Computed values

| Crystal | Symmetry | Case | Method | Shortest W-W distance (among the unstrained crystal's neighbours, at the highest stress) [Å] | Longest W-W distance (among the unstrained crystal's neighbours, at the highest stress) [Å] |
|---|---|---|---|---|---|
| W | Im-3m | uniaxial tension along [111] superimposed on a constant hydrostatic tensile stress of 2 GPa, other stress components relaxed, stress and strain relative to the hydrostatic state | r2SCAN | 2.7 | 3.44 |